Simulation summary

Q: What does r2SCAN give for Hf<sub>2</sub>Ir<sub>2</sub>Al (space group #71)?
A: The hyperbolic window width is 0.00 eV and the avg. Im ε<sub>inter</sub> for λ from 800 to 2500 nm is 33.

Task: estimate the r2SCAN result for SrRhIrSn<sub>2</sub> (space group #129).
Answer: hyperbolic window width 0.00 eV and avg. Im ε<sub>inter</sub> for λ from 800 to 2500 nm 39

Task: estimate the r2SCAN result for Ag6Zn7 (space group R-3m).
Answer: hyperbolic window width 0.00 eV and avg. Im ε<sub>inter</sub> for λ from 800 to 2500 nm 50

Task: estimate the r2SCAN result for LiCo<sub>5</sub>Al<sub>6</sub> (space group #65).
Answer: hyperbolic window width 0.00 eV and avg. Im ε<sub>inter</sub> for λ from 800 to 2500 nm 25

Q: What does r2SCAN give for Ag3Zn5 (space group Cmmm)?
A: The hyperbolic window width is 0.00 eV and the avg. Im ε<sub>inter</sub> for λ from 800 to 2500 nm is 16.

Task: estimate the r2SCAN result for Zr<sub>6</sub>PtZn (space group #139).
Answer: hyperbolic window width 0.00 eV and avg. Im ε<sub>inter</sub> for λ from 800 to 2500 nm 55

Q: What does r2SCAN+rVV10 give for Sn<sub>4</sub>SbAsSe<sub>2</sub> (space group #10)?
A: The hyperbolic window width is 0.00 eV and the avg. Im ε<sub>inter</sub> for λ from 800 to 2500 nm is 14.

Task: estimate the r2SCAN result for SrLaRh<sub>2</sub>Al<sub>4</sub> (space group #38).
Answer: hyperbolic window width 0.00 eV and avg. Im ε<sub>inter</sub> for λ from 800 to 2500 nm 36

Q: What does r2SCAN give for Ba<sub>2</sub>Pd<sub>3</sub>AuGa<sub>4</sub> (space group #115)?
A: The hyperbolic window width is 0.00 eV and the avg. Im ε<sub>inter</sub> for λ from 800 to 2500 nm is 42.

Q: What does r2SCAN give for CuZn2Ga (space group P4/mmm)?
A: The hyperbolic window width is 0.00 eV and the avg. Im ε<sub>inter</sub> for λ from 800 to 2500 nm is 45.

Q: What does r2SCAN give for LaNiAs<sub>2</sub> (space group #129)?
A: The hyperbolic window width is 0.00 eV and the avg. Im ε<sub>inter</sub> for λ from 800 to 2500 nm is 31.

Task: estimate the r2SCAN result for CaPt<sub>4</sub>Sb<sub>2</sub> (space group #136).
Answer: hyperbolic window width 0.00 eV and avg. Im ε<sub>inter</sub> for λ from 800 to 2500 nm 45

Q: What does r2SCAN give for Zr<sub>8</sub>Ga<sub>2</sub>C<sub>3</sub>N<sub>3</sub> (space group #164)?
A: The hyperbolic window width is 0.00 eV and the avg. Im ε<sub>inter</sub> for λ from 800 to 2500 nm is 35.

Task: estimate the r2SCAN result for Ca2LaZn9 (space group R-3m).
Answer: hyperbolic window width 0.00 eV and avg. Im ε<sub>inter</sub> for λ from 800 to 2500 nm 51

Task: estimate the r2SCAN result for Ta<sub>3</sub>Nb<sub>2</sub> (space group #139).
Answer: hyperbolic window width 0.00 eV and avg. Im ε<sub>inter</sub> for λ from 800 to 2500 nm 7.6

Task: estimate the r2SCAN result for Mg<sub>3</sub>Ga<sub>12</sub>Al (space group #123).
Answer: hyperbolic window width 0.00 eV and avg. Im ε<sub>inter</sub> for λ from 800 to 2500 nm 107

Q: What does r2SCAN give for MgRhZn<sub>4</sub> (space group #51)?
A: The hyperbolic window width is 0.00 eV and the avg. Im ε<sub>inter</sub> for λ from 800 to 2500 nm is 47.

Task: estimate the r2SCAN result for Mn<sub>2</sub>Fe<sub>4</sub>Ga<sub>2</sub>C (space group #123).
Answer: hyperbolic window width 0.00 eV and avg. Im ε<sub>inter</sub> for λ from 800 to 2500 nm 31

Q: What does r2SCAN give for Mn2Al3 (space group I4/mmm)?
A: The hyperbolic window width is 0.00 eV and the avg. Im ε<sub>inter</sub> for λ from 800 to 2500 nm is 45.

Task: estimate the r2SCAN result for MgPt<sub>2</sub>Zn (space group #123).
Answer: hyperbolic window width 0.00 eV and avg. Im ε<sub>inter</sub> for λ from 800 to 2500 nm 24

Task: estimate the r2SCAN result for SrIr<sub>2</sub>In<sub>3</sub> (space group #63).
Answer: hyperbolic window width 0.00 eV and avg. Im ε<sub>inter</sub> for λ from 800 to 2500 nm 36

Q: What does r2SCAN give for Sc<sub>2</sub>Ni<sub>6</sub>Al (space group #164)?
A: The hyperbolic window width is 0.00 eV and the avg. Im ε<sub>inter</sub> for λ from 800 to 2500 nm is 42.

Task: estimate the r2SCAN result for Sc<sub>3</sub>Ag<sub>4</sub>Zn<sub>4</sub> (space group #71).
Answer: hyperbolic window width 0.00 eV and avg. Im ε<sub>inter</sub> for λ from 800 to 2500 nm 43

Q: What does r2SCAN give for La<sub>2</sub>Ag<sub>15</sub>In<sub>2</sub> (space group #166)?
A: The hyperbolic window width is 0.00 eV and the avg. Im ε<sub>inter</sub> for λ from 800 to 2500 nm is 52.